α-cristobalite SiO2(101) with 4.9 Q³ silanols/nm², surface O atom (bonded to H and Si, and to Cu of the adsorbate; level with the adsorbate-free surface's top heavy atom) beside the adsorbed product of the step O-H* + Cu(dmap)2 → O-Cu(dmap)* + Hdmap (dmap = 1-dimethylamino-2-propoxo), coverage = 0.61/nm2 / HSE06 ΔSCF on r2SCAN+rVV10 geometries (remark: its lab check passed, but had no case like this; the product may have lower forms) / binding energy Eb of the oxygen 1s level with respect to the vacuum level of the surface without adsorbates (calibrated to one measured line): 538.94 eV / O 1s core-level shift with respect to the substrate line: 0.99 eV
surface-hydroxylated m-HfO2(001) (7.6 OH_br/nm²), O atom (bonded to C) of intact adsorbed CO, coverage = 0.95/nm2 / PBEsol ΔSCF on r2SCAN+rVV10 geometries (remark: its lab check passed, but had no case like this; less sure, as electrons probably drifted into a level that the hole pulls down) / binding energy Eb of the oxygen 1s level with respect to the vacuum level of the surface without adsorbates (calibrated to one measured line): 540.30 eV / O 1s core-level shift with respect to the substrate line: 4.90 eV
hydroxylated β-Ga2O3(010), with 5.8 terminal OH and 5.8 bridging OH per nm², surface O atom (bonded to H and Ga, and to Zr of the adsorbate; 0.2 Å below the adsorbate-free surface's top heavy atom) beside the adsorbed product of the step O-H* + ZrCp(NMe2)3 → O-Zr(C5H5)(NMe2)2* + HNMe2, coverage 0.73 per nm² / HSE06 ΔSCF on r2SCAN+rVV10 geometries (remark: its lab check passed, but had no case like this; the product may have lower forms) / binding energy Eb of the oxygen 1s level with respect to the vacuum level of the surface without adsorbates (calibrated to one measured line): 537.24 eV / O 1s core-level shift with respect to the substrate line: 1.49 eV
bare MgO(100), surface O atom (bonded to 4 Mg, and to Si of the adsorbate; 0.6 Å above the adsorbate-free surface's top heavy atom) beside intact adsorbed SiHCl3, coverage 0.71 per nm² / PBEsol ΔSCF on r2SCAN+rVV10 geometries (remark: its lab check passed, but had no case like this; a bond of the surface opens) / binding energy Eb of the oxygen 1s level with respect to the vacuum level of the surface without adsorbates (calibrated to one measured line): 536.00 eV / O 1s core-level shift with respect to the substrate line: 1.96 eV